Computed values

A N vacancy defect (VN) in beta-Si₃N₄ (charge state -1, at the N site coordinated by 3 Si at 1.73–1.74 Å) was studied in r2SCAN (remark: such values missed their lab check; the frozen core may make Si's shifts 10 to 20% too large), where its initial-state Si 2p binding-energy shift from the perfect crystal (one atom 1.3 Å from the defect's centre) equals -0.50 eV, its initial-state Si 2p binding-energy shift from the perfect crystal (mean over 2 atoms 1.7 Å from the defect's centre) equals -1.35 eV, its initial-state Si 2p binding-energy shift from the perfect crystal (one atom 3.1 Å from the defect's centre) equals -0.59 eV, its initial-state Si 2p binding-energy shift from the perfect crystal (one atom 3.2 Å from the defect's centre) equals -0.38 eV and its initial-state Si 2p binding-energy shift from the perfect crystal (mean over 2 atoms 4.5 Å from the defect's centre) equals -0.72 eV.